Computed values

Compound & Space group & Functional & Result \\
\hline
Cs$_{5}$Br$_{4}$F & I4, no. 79 & r²SCAN+rVV10 & ΔE(VB1–VB2) 0.00 eV \\
Ca$_{2}$TaVO$_{6}$ & P$\bar{1}$, no. 2 & r²SCAN+U & heat of formation -3.22 eV/atom \\